crystal & case & functional & remark & result \\
\hline
germanium (100) surface (2×1) whose dimers each carry one hydrogen atom and one OH group, with all the groups on the same side of the row & surface Ge atom (bonded to H and 2 Ge, and to O of the adsorbate; 1.5 Å below the adsorbate-free surface's top heavy atom) beside reacted N2O (split into N2 (with no bond to the surface) and O (on Ge)), θ = 0.78 nm⁻² & r2SCAN on r2SCAN+rVV10 geometries & other products may be lower & Bader charge of Ge (ground state) 0.95 e; Bader charge of Ge (with the core hole, counting its charge) 0.81 e \\
bare ZnO(10$\bar{1}$0) in the wurtzite structure & ordered monolayer of the carboxylic acid C5H10O2 (R-COOH → RCOO* + H*, R = butyl, H* on a surface anion), molecules packed at 2.98 per nm², 1 to a cell & rev-vdW-DF2 & this kind of calculation missed its lab check; such changes were mostly too negative & change in work function on coating (the step in the vacuum level, with no band bending) -0.83 eV \\